First-principles data

formula; symmetry; method; nearest-neighbour bond length d(C–H) [Å]; nearest-neighbour bond length d(C–N) [Å]; first-neighbor distance r(N–N) [Å]; first-neighbor distance r(C–C) [Å]
C28H22N4; P-1; r2SCAN+rVV10; 1.08; 1.34; 1.35; 1.37